PBEsol predicts that chalcopyrite AlGaN2 has a B_0 of 195 GPa.
PET-OMAD-S (machine-learned potential) gives Sc2AgRh [P4/mmm] a B_0 of 114 GPa.
PBEsol predicts that GaP (-1% biaxial strain in the (001) plane) has a B_0 of 90 GPa. Measurements on unstrained GaP (zincblende, F-43m) find a bulk modulus of 88.7 GPa.
PET-OMAD-S (machine-learned potential) predicts that PdHfSi [F-43m] has a B_0 of 169 GPa.
PET-OMAD-S (machine-learned potential) predicts that Cs3BrCl2 [P-3m1] has a B_0 of 17 GPa.
PBEsol predicts that W2CSi [P-6m2] has a B_0 of 301 GPa.
r2SCAN predicts that Nb2TaVC4 [I-4m2] has a B_0 of 316 GPa.
PET-OMat-S (machine-learned potential) predicts that MoSi2C3 [P3m1] has a B_0 of 205 GPa.
PBEsol predicts that W3ZrN4 [Pm-3m] has a B_0 of 354 GPa.
PBEsol predicts that zinc-blende SiGe has a B_0 of 81 GPa.
LDA predicts that Al2NiMo [Fm-3m] has a B_0 of 179 GPa.
PET-OMAD-S (machine-learned potential) gives BiTlTe2 [R-3m] a B_0 of 32 GPa.